Crystal; Symmetry; System; Functional; Result
MgBeS₂; I4̄2d; -; hybrid DFT (HSE06); calculated lowest direct bandgap 4.15 eV
orthorhombic lanthanum yttrium oxide; -; -; r2SCAN+rVV10; incompressibility 148 GPa
Ca2Cd2TeSe3; C2; -; HSEsol, of the electrons alone, at long wavelengths; "n_max − n_min 0.033; RI 2.191"
Zr₄In₂N; I4₁/amd; -; DFT (PBEsol); "modulus of rigidity (G) 58 GPa; Young's modulus 152 GPa"
Zr₅Sb₃S; P6₃/mcm; -; DFT (PBEsol); magnetization M 0.00 μB/atom
Co5Ga; C2/m; -; DFT (PBEsol); "mean spin polarization of the phonon-limited electrical conductivity 90 %; largest phonon-limited transport spin polarisation along any direction 95 %; magnitude of the average transport spin polarization (electron–phonon scattering only) 90 %; ρph(300 K) along the most conductive axis 5.31 μΩ cm"
In₃AlSb₄; I4̄2m; -; perturbation theory (r2SCAN); ε_inf specified in the AMSET settings 13.3
kesterite Ag₂ZnGeS₄; I4̄; temperature: 300; Boltzmann equation in PET-MAD, on a structure that the potential relaxed and DFT didn't; "MLIP-BTE fraction of phonon thermal conductivity arising from intermode tunneling at 300 K 19.28 %; fractional four-phonon scattering rate Γ4/Γ_tot of heat-carrying phonons at 300 K from the Boltzmann transport equation (BTE) using an ML interatomic potential 26.4 %; MLIP-BTE mean free path Λ50 at 50% thermal conductivity accumulation at 300 K 7.9 nm; lattice thermal conductivity along the a axis at 300 K from the Boltzmann transport equation with a machine learning interatomic potential 0.68 W/mK; lattice thermal conductivity along the b axis at 300 K from the Boltzmann transport equation with a machine-learning potential 0.68 W/mK; lattice thermal conductivity κL in the c direction at 300 K from the phonon BTE with a machine learning interatomic potential 0.67 W/mK"